Simulation summary

According to PBEsol ΔSCF on r2SCAN+rVV10 geometries, a Mo atom (in ClMoO2; bonded to 2 O and Cl, and to O of the surface) of reacted MoO2Cl2 (split into ClMoO2 (on O and Ti) and Cl (on Ti)) on bare rutile TiO2(110) (coverage 0.87 per nm²) (remark: not checked against measurements; other products may be lower; less sure, as electrons probably drifted into a level that the hole pulls down; less sure for a transition metal in a compound) has a Mo 3d5/2 XPS chemical shift vs. Mo bonded to 2 O and 2 Cl in MoO₂Cl₂ vapor of -1.28 eV.